DFT results

crystal & space group & case & functional & result & experiment \\
\hline
CSiSn$_2$ & P$\bar{6}$m2, #187 & - & r²SCAN+rVV10 & atomic volume 25.1 Å³ per atom & - \\
WO3 & Pm-3m & -3% uniaxial strain along [110] & vdW-DF-C09 & strain energy 8.822 meV/atom; σ (uniaxial, tension positive) -6.709 GPa & - \\
As$_2$In$_4$NP & Cm, #8 & - & PET-OMat-S (machine-learned potential) & bulk modulus B 59 GPa & - \\
AgScSTe & P1 & - & PET-OMat-S (machine-learned potential) & E$_{form}$ -0.89 eV per atom & - \\
CsHgAs3O6 & R3 & - & DFT (r2SCAN) & atomic volume 20.1 Å³ per atom & - \\
AlIn$_4$P$_2$Sb$_3$ & R3m, #160 & - & PET-OMAD-S+D3(BJ) (machine-learned potential) & atomic volume 28.6 Å³ per atom & - \\
AlCNi$_3$ & Pm$\bar{3}$m, #221 & uniaxial [110] strain of +3% & DFT-PBEsol & density ρ 6.808 g/cc; ⟨d$_{NN}$⟩ 2.014 Å; minimum first-shell coordination distance d$_{min}$ of C 1.860 Å; largest C–ligand distance in the first coordination shell 1.879 Å; mean transverse normal strain -1.059 % & - \\
inverse spinel Ga$_2$MgO$_4$ & Imma, #74 & uniaxial [010] strain of -1.6% & DFT (r2SCAN) & atomic volume 10.0 Å³ per atom & - \\
SnSi2O6 & C2 & -1% uniaxial strain along [001] & MACE-MPA-0 (machine-learned potential) & atomic volume 14.8 Å³ per atom & - \\
wurtzite InN & P63mc & - & PBE0 & computed band-gap energy 1.45 eV & band gap 0.7 eV (300 K, direct) \\
Ta2Mo3Co3 & Amm2 & at 6 GPa & DFT-PBE & largest Ta–ligand distance in the first coordination shell 3.103 Å; (V − V$_0$)/V$_0$ -2.531 % & - \\
BaHfO$_6$SrTi & F$\bar{4}$3m, #216 & - & hybrid DFT (HSE06) & computed direct gap E$_g$,dir 3.957 eV & - \\
AlLaMgO$_4$ & I4mm, #107 & - & MACE-MPA-0 (machine-learned potential) & atomic volume 12.6 Å³ per atom & - \\
CN$_2$NbTa$_2$ & P$\bar{6}$m2, #187 & - & DFT (LDA) & density of states N(E) averaged over approximately E$_F$ ± 0.2 eV 0.390 states/eV per atom & - \\
H$_4$KN$_2$Rb & Pm, #6 & uniaxial [100] strain of -1.5% & PET-OMAD-S (machine-learned potential) & atomic volume 13.8 Å³ per atom & - \\
simple cubic Ge & Pm$\bar{3}$m, #221 & - & SCAN & computed band-gap energy 0.00 eV & - \\